Computed values

We ran HSE06 ΔSCF on r²SCAN+rVV10 geometries on an O atom (bonded to C, and to Ti of the surface) of intact adsorbed HCOOH on fluorine-passivated anatase TiO₂(101), 5.2 terminal + 5.2 bridging F per nm² (adsorbate coverage of 0.86 per nm²) (remark: its lab check passed, but had no case like this) and found that its core-level O 1s binding energy (from the vacuum level of the adsorbate-free surface, calibrated to one measured line) is 539.50 eV and its core-level O 1s binding-energy shift (relative to the substrate's own line) is 1.96 eV.
We ran harmonic transition-state theory on RPBE//rev-vdW-DF2 on the reaction Al(CH3CH(CH2)CH3)2Cl* → Al(CH3CH(CH2)CH3)Cl* + CH3CH(CH2)CH3* on Al-terminated D023-ZrAl3(110) (remark: no saddle, as the path falls straight to the products) and found that its log10 of the forward rate constant in s⁻¹ (200 °C) is 13.0, its log10 of the forward rate constant in s⁻¹ (300 °C) is 13.0, its log10 of the forward rate constant in s⁻¹ (400 °C) is 13.0, its log10 of the backward rate constant in s⁻¹ (300 °C, per site at unit coverages) is 7.0 and its log10 of the reaction probability per collision from the gas (300 °C) is -5.0.
When a Zn atom (bonded to 4 O at 1.97 to 2.09 Å) in non-crystalline In–Ga–Zn oxide with [In]:[Ga]:[Zn] = 1:3:6 (pristine structure from quench run 8) is calculated with LAK on r²SCAN geometries (remark: such values missed their lab check; a learned potential made the glass), the quadrupole coupling C_Q of ⁶⁷Zn is 18.0 MHz.
When Ta substituting for one N atom 0.8 Å below the N-terminated (101̄1) surface of TaN in the ε phase (Ta moves off-site on relaxation) is calculated with rev-vdW-DF2 (remark: this method missed its lab check on pure metals), the substitution energy (Ta taken from solid Ta, N returned to gaseous NH3 minus 3/2 H2) is 3.13 eV.
When a Cl atom (bonded to Si; accepting an H bond from O) of intact adsorbed SiH2Cl2 on hydroxylated wz-ZnO(0001) (5.6 μ-OH nm⁻²) (adsorbate coverage of 0.92 per nm²) is calculated with PBEsol ΔSCF on r²SCAN+rVV10 geometries (remark: not checked against measurements; the slab has an unscreened polarization field; at best metastable, as a reacted form is lower; a bond of the surface opens), the core-level Cl 2p3/2 binding-energy shift (relative to Cl bonded to Si in gaseous SiH2Cl2) is -4.89 eV.
When a Zn atom (bonded to 3 O; to 4 O without the defect; 2.73 Å from the defect) at interstitial H (charge -1; as a hydroxyl; nearest metals Zn at 2.2 Å, Zn at 2.3 Å, Zn at 2.3 Å, Zn at 2.4 Å and Zn at 2.5 Å) in a-GaZnO (Ga:Zn = 1:5) is calculated with r2SCAN (remark: such values missed their lab check; a learned potential made the glass; it may ionize in a larger cell; metals trap two of the electrons, and in HSE06 such forms are almost never as stable as charge +1), the quadrupole coupling C_Q of ⁶⁷Zn is 23.1 MHz and the field-gradient asymmetry η is 0.81.
When Ir(hfac)(CO)₂* → Ir(CF₃C(O)CC(CF₃)O)(CO)₂* + H* on Ir(211) at 7.7 O per nm² precoverage (1.82 nm² cell, hfac: hexafluoroacetylacetonate) is calculated with harmonic transition-state theory on RPBE//rev-vdW-DF2 (remark: the barrier may be far too high, as the path may not begin at the reactant's lowest pose; may be too fast, as any rise to the separated fragments isn't counted; the reactant is unbound in this method, so this means little), the log10 of the forward rate constant in s⁻¹ (200 °C) is -27.3, the log10 of the forward rate constant in s⁻¹ (300 °C) is -20.4 and the log10 of the forward rate constant in s⁻¹ (400 °C) is -15.5.
We ran PBEsol on r²SCAN geometries on palladium diffusion via vacancies in Ti₃SiC₂ in P6₃/mmc (replacing silicon, with a silicon-site vacancy as its partner) (remark: the same calculation in r2SCAN missed its lab check) and found that its activation energy of diffusion at a fixed vacancy concentration is 0.79 eV.
We ran optB86b-vdW on r²SCAN geometries on interstitial iridium (Irᵢ) diffusion in ZrN in Fm3̄m (remark: not checked against measurements) and found that its migration barrier (in all three dimensions) is 1.03 eV, its solution energy at the highest saddle (against bulk Ir) is 9.68 eV, its energy of the true interstitial above the lowest form, where it takes a host atom's site is 0.76 eV and its migration barrier as a true interstitial, never resting on a host atom's site is 0.27 eV.
When one impact of a neutral 50 eV Ar atom on Si(100)-2×1 fully covered by Br-Si-Si-Br dimers (55° from the surface normal, b = 1.80 Å from Br (2.1 Å above the top) and b = 1.84 Å from Br (2.1 Å above the top), T_slab = 0 K, depth below the uppermost host atom, negative above) is calculated with r²SCAN molecular dynamics (remark: one trajectory, not a mean), the kinetic energy of the slab (at 26 fs) is 0.04 eV, the kinetic energy of the slab (at 30.4 fs) is 0.30 eV, the kinetic energy of the slab (at 77.1 fs) is 6.45 eV, the kinetic energy of the slab (at 104.2 fs) is 8.87 eV, the kinetic energy of the slab (at 133.9 fs) is 20.01 eV and the kinetic energy of the slab (at 224.8 fs) is 7.74 eV.
We ran ωB97M-V//ωB97X-D3(BJ) on the gas-phase dissociative electron attachment e⁻ + GaMe2(iPr-amd) → GaMe2⁻ + iPr-amd (iPr-amd: N,N'-diisopropylacetamidinato) (remark: not checked against measurements) and found that its thermochemical threshold energy at 0 K is 3.30 eV.
When an Ni atom inserted into amorphous TiSi₂O₆ (+1 charge state, Fermi level at the middle of the gap, averaged over supercells using the most stable site in each) is calculated with PBEsol on r²SCAN geometries (remark: not checked against measurements; a learned potential made the glass; the glass settled further in some cells), the solution energy (against bulk Ni) is 1.24 eV and the solution energy (against a free Ni atom) is -4.22 eV.